DFT results

Q: What does HSE06 give for Na2HgSnSe4 [I-42m] (remark: doubtful)?
A: The hole conductivity effective mass (directional harmonic mean) is 0.723 mₑ.

Task: estimate the TPSS result for Ga2SiGeO6 [P31m] (at 12 GPa).
Answer: hole conductivity effective mass (directional harmonic mean) 0.924 mₑ

Task: estimate the r2SCAN+D3(BJ) result for monoclinic SnTeS4 [P2/m] (applied [100]–[010] shear of +4.5%) (remark: doubtful).
Answer: hole conductivity effective mass (directional harmonic mean) 0.590 mₑ

Task: estimate the HSE06+D3 result for monoclinic CCl3F3Pb [C2/m] (remark: doubtful).
Answer: hole conductivity effective mass (directional harmonic mean) 3.954 mₑ

Q: What does PBEsol give for SiGe4C3 [I-42m]?
A: The hole conductivity effective mass (directional harmonic mean) is 0.261 mₑ.

Q: What does rev-vdW-DF2 give for tetragonal lanthanum oxybromide (LaOBr) [P4/nmm]?
A: The hole conductivity effective mass (directional harmonic mean) is 0.730 mₑ.

Q: What does LDA give for rhombohedral Pb3Sn2O7 [R-3c]?
A: The hole conductivity effective mass (directional harmonic mean) is 3.054 mₑ.

Task: estimate the LDA result for trigonal Pb2CdI6 [P-31m].
Answer: hole conductivity effective mass (directional harmonic mean) 0.580 mₑ

Task: estimate the rVV10 result for trigonal Pd3V2S8 [P-3m1].
Answer: hole conductivity effective mass (directional harmonic mean) 1.108 mₑ

Q: What does r2SCAN+D4 give for monoclinic C26H16O2 [P21/c] (under an applied pressure of 1 GPa)?
A: The hole conductivity effective mass (directional harmonic mean) is 1.642 mₑ.

Task: estimate the PBEsol result for monoclinic BaAs2O6 [C2/c] (under uniaxial strain of +1.5% in the [001] direction) (remark: doubtful).
Answer: hole conductivity effective mass (directional harmonic mean) 1.751 mₑ

Task: estimate the HLE17 result for trigonal Mg5ZnSe3Te3 [P3m1] (biaxially strained by -1.5% in the (11-20) plane).
Answer: hole conductivity effective mass (directional harmonic mean) 0.586 mₑ

Q: What does PBEsol give for Pb2Zn2SSe3 [R3m]?
A: The hole conductivity effective mass (directional harmonic mean) is 0.528 mₑ.

Q: What does LAK give for tetragonal Rb2GeBr2I2 [I4/mmm] ((001) plane strained biaxially by +2%, remaining dimensions unchanged)?
A: The hole conductivity effective mass (directional harmonic mean) is 0.279 mₑ, the strain energy per atom is 4.202 meV/atom and the half-trace of the in-plane stress tensor (compression negative) is 0.809 GPa.

Task: estimate the rVV10 result for C10H18 [P21/c] (remark: doubtful).
Answer: hole conductivity effective mass (directional harmonic mean) 2.430 mₑ

Q: What does rVV10 give for C6H9TlF3NO [P21/c] (remark: doubtful)?
A: The hole conductivity effective mass (directional harmonic mean) is 6.095 mₑ.